Computed values

compound & symmetry & case & method & remark & ⁶⁷Zn Fermi contact parameter a [MHz] & axial hyperfine parameter b(⁶⁷Zn) (where A∥ = a + 2b) [MHz] \\
\hline
zinc monoxide & - & Cu-vacancy pair ($\mathrm{Cu_{Zn}}$–$\mathrm{Vac_{Zn}}$), charge -1, spin 1, about Cs symmetry, nucleus: Zn with 4 O at 1.95 to 2.03 Å, 3.22 Å from the atom with the most spin, mean of 2 alike & PBEsol on HSE06 geometries & the isotropic part lacks core polarization & -2.51 & -0.63 \\
indium gallium zinc oxide & P2/m & Ga-Zn pair ($\mathrm{Ga_{Zn}}$–$\mathrm{Zn_{Ga}}$), Ga and Zn ordered in rows, charge +1, spin 1/2, about C1 symmetry, nucleus: Zn with 4 O at 1.95 to 2.04 Å, 2.04 Å from the atom with the most spin & HSE06 & the isotropic part lacks core polarization & -14.4 & -1.06 \\